Task: estimate the r2SCAN-D4//PBE0-D3(BJ) result for the gas-phase reaction ZnEt2(SMe2) → ZnEt2 + Me2S (remark: not checked against measurements).
Answer: bond dissociation enthalpy at 298 K 31.0 kJ/mol

Task: estimate the r2SCAN+rVV10 result for Co_5 cluster supported on a MoSe₂ monolayer (unreacted on the surface) (remark: this method missed its lab check; rests on an intact structure that is metastable against reacting with the surface; the flat form isn't level).
Answer: energy of the heaped or upright form less the flat-lying form -0.51 eV

Task: estimate the PBEsol on r2SCAN geometries result for V on Ru's site at the intrinsic stacking fault on (111) in Ru (Fm-3m) (remark: not checked against measurements).
Answer: segregation energy (on the site nearest the fault plane, negative if bound) -0.048 eV

Task: estimate the PBEsol ΔSCF on HSE06 geometries result for an O atom (bonded to 2 Si at 1.61 Å with an angle of 131°; 5.0 Å into the amorphous SiO2 from the interface) in a stack of SiO₂/relaxed Si₀.₂₅Ge₀.₇₅(001) (remark: atoms' shifts narrowly missed their lab check; one small model of the interface; the alloy is an ordered stand-in).
Answer: core-level O 1s binding-energy shift (relative to the mean line inside the amorphous SiO2) -0.04 eV, initial-state part of the O 1s shift (relative to the mean line inside the amorphous SiO2) -0.09 eV and final-state (screening) part of the O 1s shift (relative to the mean line inside the amorphous SiO2) 0.05 eV

Task: estimate the r2SCAN+rVV10 result for the etch step (*N)2(*NH)SiF + HF(g) + H2O(g) → (*N)2SiF2···*NH2 + H2O(g) (HF adding across the Si-N back bond (to *NH), with H2O as the proton's relay) on (0001) surface of β-Si₃N₄ terminated by OH (6.0 nm⁻²) and NH (6.0 nm⁻²) (in-plane cell area of 1.50 nm²) (remark: the surface is metastable, as it has a lower form).
Answer: zero-point correction to the activation barrier (from the adsorbed state) -0.03 eV, zero-point correction to the transition-state energy (relative to the separated reactants) 0.15 eV, zero-point correction to the co-adsorption energy of both molecules before reaction 0.18 eV and zero-point correction to the reaction energy (from the separated reactants to the separated products) 0.15 eV

Q: What does r2SCAN-D4/SMD//B3LYP-D4 give for the oxidation of the Si–Ge linkage in the SiGe model compound SiH₃–GeH₃ with AcOOH in H2O (3 additional explicit water molecules, 1 M etchant, single-step oxidation) (remark: this method missed its lab check; ωB97M-V's barriers for Ge and SiGe are far above those from measured etch rates)?
A: The Gibbs energy barrier at 25 °C (largest rise from the reactants or any minimum reached first) is 73.4 kJ/mol and the log10 of the Eyring rate per bond in s⁻¹ (25 °C, 1 mol/L of etchant) is -0.1.

Q: What does LAK on r2SCAN geometries give for a Ga atom (neighbours O at 1.87, 1.88, 1.88 and 1.88 Å; H at 1.92 Å; nearest metal Zn at 3.02 Å; 1.92 Å from the defect) at interstitial H (charge 0; as H on metal; nearest metals Zn at 1.7 Å, Ga at 1.9 Å, In at 2.9 Å, Ga at 3.1 Å and In at 3.1 Å) in amorphous InGaZnO_x (In/Ga/Zn molar ratio 2/2/1) (remark: a learned potential made the glass; the structure isn't a minimum in HSE06; the isotropic part lacks core polarization; this form is never the stable one in HSE06)?
A: The isotropic ⁶⁹Ga hyperfine coupling is -90.0 MHz, the principal ⁶⁹Ga hyperfine value (smallest in size) is -77.0 MHz, the principal ⁶⁹Ga hyperfine value (middle in size) is -95.0 MHz and the principal ⁶⁹Ga hyperfine value (largest in size) is -98.0 MHz.

Q: What does ωB97M-V/SMD//B3LYP-D4 with 12 explicit outer waters give for the ligand substitution reaction [Ru(H₂O)₆]³⁺ + C₆H₅N₃ → [Ru(C₆H₅N₃)(H₂O)₅]³⁺ + H₂O in water (ligand, in any protonation state: benzotriazole) (remark: this method missed its lab check; the method's mean absolute error on like measurements is 1.8 log units; a structure keeps a stray imaginary mode)?
A: The log10 of the binding constant at 25 °C is 5.5 and the standard Gibbs energy of reaction at 25 °C is -31.3 kJ/mol.

Q: What does optB86b-vdW give for a Janus MoSSe monolayer (S-Mo-Se, Se facing up) on a single WSe₂ layer in AbA CbC registry (stacking listed bottom to top, anions in uppercase, layers strained to a common in-plane lattice constant) (remark: not checked against measurements)?
A: The electrostatic potential step (vacuum above minus below) is 588.1 mV, the interlayer shear mode of rigid layers is 13.5 cm-1 and the interlayer breathing mode of rigid layers is 27.1 cm-1.

Task: estimate the HSE06 result for Al₂PdLi (Fm3̄m, No. 225) (DFT-r2SCAN optimised crystal structure).
Answer: product ρλ of resistivity and mean free path (constant mean free path) 10.8 ×10⁻¹⁶ Ω m²

Q: What does r2SCAN give for a Ga atom (bonded to 5 O; to 4 O without the defect; 3.71 Å from the defect) at an O vacancy holding one H (charge +1; as H on metal; the missing O was bonded to 2 Ga and 1 Zn; nearest metals Zn at 2.0 Å, Ga at 2.5 Å, Ga at 3.3 Å, In at 3.6 Å and In at 3.7 Å) in low-density non-crystalline InGaZnO₄ (mass density 4.75 g/cm³) (remark: not checked against measurements; a learned potential made the glass; includes a lasting rearrangement of the glass; without the cell's charged background, about 0.2 eV higher per unit of positive charge; with the core hole its sign may differ)?
A: The initial-state Ga 1s binding-energy shift (relative to its element's mean in the defect-free film) is 0.15 eV and the initial-state Ga 1s binding-energy shift (relative to the same atom without the defect) is 0.05 eV.

Q: What does ωB97M-V//r2SCAN+rVV10 give for the reaction [C2H3O2]* + Hf(NMe2)4 → NMe2* + [C2H3O2]Hf(NMe2)3 (Hf(NMe2)4 = tetrakis(dimethylamido)hafnium) at a full inhibitor layer of acetic acid (bound by AcOH + OH* → C2H3O2* + H2O; 3.4 per nm²) on a-SiO₂ with a surface OH coverage of 4.1 per nm² (supercell area of 1.45 nm²) (remark: not checked against measurements; one patch of a glass that a learned potential made; the slab has a lower form)?
A: The reaction energy (from the separated reactants to the adsorbed products) is -1.93 eV and the reaction energy (from the separated reactants to the separated products) is -0.78 eV.